Re_5 cluster on a 1T-PtSe$_{2}$ monolayer, unreacted adsorbed state | rev-vdW-DF2 (remark: the same calculation in r2SCAN+rVV10 missed its lab check; rests on an intact structure that is metastable against reacting with the surface; the flat form isn't level) | energy of the heaped or upright form less the flat-lying form: -1.73 eV
amorphous In-Ga oxide (In:Ga = 1:1), Ga atom (bonded to 4 O; 2.98 Å from the defect) at interstitial H (charge -1; as H on metal; nearest metals Ga at 1.5 Å, Ga at 2.6 Å, Ga at 2.9 Å, In at 2.9 Å and Ga at 3.0 Å) | r²SCAN (remark: such values missed their lab check; a learned potential made the glass; usually not the lowest form at this charge; includes a lasting rearrangement of the glass) | quadrupole coupling C_Q of ⁷¹Ga: -12.8 MHz | field-gradient asymmetry η: 0.85
Rh [Fm-3m], (3 3 -1) surface, unreconstructed, vicinal to (110) | RPBE on rescaled PBEsol geometries (remark: not checked against measurements) | surface energy: 2.08 J/m2
silicon nitride Si-N scission by HF$_{2}$⁻ with NH$_{4}$⁺ (aqueous, cluster model Si(NHSiH$_{3}$)(NH$_{2}$)$_{2}$-NHSiH$_{3}$), explicit solvation by 3 extra waters, 1 molar etchant in preassociated form, associative channel | r²SCAN-D4/SMD//B3LYP-D4 (remark: this method missed its lab check; in ωB97M-V/SMD it lies below a neighboring minimum, so is no barrier from that side) | Gibbs energy of the fourth transition state relative to the separated reactants (H transfer, 25 °C): -35.1 kJ/mol
zinc-blende BP [F-43m], Au on B's site | r²SCAN with HSE06 band edges (remark: spin-orbit coupling matters here, and is left out; less sure for a partly filled d or f shell; a charge may not be stable) | transition level above valence band (+2/+1): 0.13 eV | transition level below conduction band (+2/+1): 1.83 eV
TaN [P-6m2], cleavage through a sheet of Pd on Ta sites in the (10-10) plane, WC-type structure, 2.95 Pd per nm² or 1 per 4 primitive cells of the plane, neutral cell, cut between atomic planes 1.70 Å apart, with N outermost on one side and Ta on the other | RPBE on rescaled r²SCAN geometries (remark: not checked against measurements; may be of another magnetic state) | change in the rigid work of separation per Pd atom (from the pure crystal's): -3.96 eV | peak traction (in rigid separation, estimated at r2SCAN's peak opening): 36.8 GPa | relative change in the peak traction (from the pure crystal's, estimated at r2SCAN's peak opening): -33.5 %
rhombohedral Bi$_{2}$Se$_{3}$ [R$\bar{3}$m, No. 166], point defect Pt$_{Bi}$ | HSE (remark: a further charge may be stable; this method missed its lab check) | highest stable charge: 1 e | lowest stable charge: -1 e
Pt(111)/wz-Al$_{0.67}$Sc$_{0.33}$N(0001)/Pt(111) heterostructure under short-circuit conditions, 8 cation planes, ordered alloy with zigzag chains of the minority cation, fcc Pt strained to the film, abrupt single-domain model, all outermost cations at the top interface replaced by Hf, polarization pointing away from the top interface | TASK on r²SCAN+rVV10 geometries (remark: the same calculation in HSE06 missed its lab check) | electron barrier (interface that the polarization points away from): 3.11 eV | electron barrier (interface that the polarization points toward): 2.44 eV | hole barrier (interface that the polarization points away from): 0.53 eV | hole barrier (interface that the polarization points toward): 1.20 eV
wurtzite AlN, Mg$_{Al}$-B$_{Al}$ pair, charge +1, spin 1, about Cs symmetry, nucleus: N with 3 Al at 1.89 to 1.92 Å, with the most spin | HSE | net p spin on the atom (in its PAW sphere): 0.514 electrons
CoSi$_{2}$(111) without adsorbates, its outer trilayer consisting of one Co plane between two Si planes, O atom (bonded to C, and to Si of the surface) of intact adsorbed Co2(CO)8, surface coverage 0.91 nm⁻² | RPBE ΔSCF on r²SCAN+rVV10 geometries (remark: its lab check passed, but had no case like this; at best metastable, as a reacted form is lower) | core-level O 1s binding energy (from the Fermi level, calibrated to one measured line): 531.68 eV
4H-SiC, V$_{C}$-P$_{C}$ pair, C(k) and C(k) sites, total magnetization 0 μ_B (q = +3) and 1 μ_B (q = +2) | HISS (remark: the pair isn't bound at some charges; such values missed their lab check) | emission width at 0 K (electron capture at charge +3): 0.38 eV | emission width at 0 K (hole capture at charge +2): 0.43 eV
rock-salt PbSe [Fm-3m], Li on Pb's site, with the pure elements as reservoirs | rev-vdW-DF2 with HSE06 band edges (remark: not checked against measurements) | formation energy with Fermi level in mid gap: -0.91 eV | most stable charge with Fermi level in mid gap: -1 e
α-Al$_{2}$O$_{3}$ [R$\bar{3}$c, No. 167], point defect H$_{O}$, charge state -2, 1 unpaired electron, off-center H, resembling a vacancy-interstitial pair, phonon-carrier scattering neglected, defect concentration 1×10²⁰ cm⁻³, directionally averaged | PBEsol (partly with r²SCAN force constants) + T-matrix and Boltzmann transport (remark: the same calculation in r2SCAN missed its lab check on dopants that give free carriers; the defect's scattering is probably a little low; leaves out scattering by the defect's spin or reorientation) | lattice thermal conductivity at 200 K: 33.6 W/(m K) | lattice thermal conductivity at 400 K: 17.9 W/(m K) | lattice thermal conductivity at 600 K: 12.7 W/(m K)
HNMe2 adsorbed on bare Si(111), with adatoms and rest atoms (2×2), non-dissociative adsorption, θ = 0.65 nm⁻² | r²SCAN+rVV10 | deformation energy of the surface: 0.09 eV | deformation energy of the adsorbate: 0.06 eV | interaction energy of the deformed adsorbate and surface: -1.51 eV | nonlocal dispersion term of the adsorption energy: -0.20 eV
monoclinic ZrO2 [P21/c], C on O's site next to Ti on Zr's site, charge -1, spin 1/2, on the O site with 4 Zr at a mean 2.21 Å, about C1 symmetry, nucleus: O with 3 Zr at 2.05 to 2.17 Å, 2.98 Å from the atom with the most spin | PBEsol on HSE06 geometries (remark: this charge is never the stable one) | isotropic ¹⁷O hyperfine coupling a: -5.30 MHz | axial ¹⁷O hyperfine coupling b (A∥ = a + 2b): -3.55 MHz | quadrupole coupling eQVzz/h of ¹⁷O: -0.57 MHz | net spin on the atom (in its Voronoi cell): 0.026 electrons
amorphous mixed oxide of indium, gallium and zinc in the atomic proportions 10:1:1, In atom (bonded to 5 O; to 6 O without the defect; 2.58 Å from the defect) at interstitial H (charge +1; as a hydroxyl; nearest metals Ga at 2.4 Å, In at 2.6 Å, In at 2.8 Å, In at 2.9 Å and Zn at 3.2 Å) | LAK on r²SCAN geometries (remark: such values missed their lab check, which had only other elements; a learned potential made the glass; includes a lasting rearrangement of the glass) | quadrupole coupling C_Q of ¹¹⁵In: 297 MHz
gaseous Sb(SMe)3, name: tris(methanethiolato)antimony | ωB97M-V//ωB97X-D3(BJ) | S 3p share of the orbital emptied by vertical ionization: 66 % | Sb 5p share of the orbital emptied by vertical ionization: 20 % | Sb 5s share of the orbital emptied by vertical ionization: 8 % | root-mean-square radius of the orbital emptied by vertical ionization: 2.4 Å
beta-Ga$_{2}$O$_{3}$, S$_{O}$-C$_{O}$ pair, charge +1, spin 1/2, on the O site with 3 Ga at a mean 1.91 Å and the O site with 3 Ga at a mean 1.91 Å, about C1 symmetry, nucleus: Ga with 3 O at 1.80 to 1.82 Å and 1 S at 2.23 Å, 3.14 Å from the atom with the most spin | DD-PBE0 on HSE06 geometries (remark: this charge is never the stable one; the isotropic part lacks core polarization) | isotropic ⁶⁹Ga hyperfine coupling a: 35.3 MHz | axial ⁶⁹Ga hyperfine coupling b (A∥ = a + 2b): 3.38 MHz
gaseous SnCl2(OH2), name: aquadichlorotin | G0W0@ωB97X-D3(BJ)//ωB97X-D3(BJ) | binding energy of occupied level 1 (counted from the highest, with levels of like energy grouped): 9.8 eV
Al(MeCp)I2 adsorbed on Al-terminated D023-ZrAl3(110) | optB88-vdW//rev-vdW-DF2 (remark: the same calculation in rev-vdW-DF2 missed its lab check on binding energies; some starts fell apart, so it may be short-lived) | harmonic free energy of adsorption at 10 Pa (200 °C): -1.10 eV | harmonic free energy of adsorption at 10 Pa (300 °C): -0.81 eV | harmonic free energy of adsorption at 10 Pa (400 °C): -0.53 eV
amorphous Al2O3 on amorphous In3GaZn2O8, In atom (bonded to 4 O at 2.01 to 2.18 Å; 2.3 Å from the defect's centre; 1.1 Å into the amorphous In3GaZn2O8 from the interface) at an O vacancy (charge +2; 0.6 Å into the amorphous In3GaZn2O8 from the interface) in a stack | HSE06 ΔSCF (remark: atoms' shifts narrowly missed their lab check; one small model of the interface; includes a wider rearrangement of the stack; atoms move off their sites) | core-level In 3d binding-energy shift (relative to the mean line inside the amorphous In3GaZn2O8 without the defect): 1.08 eV
clean mixed-dimer GaP(001)-2×4, reaction AsH2C(CH3)3(g) → AsHC(CH3)3* + H* (dissociative adsorption; AsHC(CH3)3 goes to the Ga atom and H to the P atom) at the two atoms of one dimer (bare Ga and bare P), lateral cell size 2.36 nm² | rev-vdW-DF2//r²SCAN+rVV10 (remark: r2SCAN+rVV10 missed its lab check on barriers) | activation barrier (from the adsorbed state): 0.83 eV | transition-state energy (relative to the separated reactants): 0.08 eV | reverse barrier: 1.10 eV
gaseous TeI3, name: tellurium triiodide | binary-encounter-Bethe (BEB) theory on G0W0 levels//ωB97X-D3(BJ) (remark: this method missed its lab check) | peak total electron-impact ionization cross section: 22.8 Å²
amorphous In-Ga oxide (In:Ga = 1:5), Ga atom (bonded to 4 O at 1.80 to 1.91 Å), defect-free, quenched sample 4 | r²SCAN (remark: such values missed their lab check; a learned potential made the glass) | quadrupole coupling C_Q of ⁷¹Ga: -16.9 MHz | field-gradient asymmetry η: 0.74